Calculated properties

La3Y2ScO9 in P3m1 by hybrid DFT (HSE06) → calculated minimum vertical band gap 4.955 eV
RuW3Ni2Ag2Al8 in Fmmm, cell parameters taken from RuW3Ni2Cu2Al8 by DFT-PBEsol → Debye characteristic temperature from elastic data 411.4 K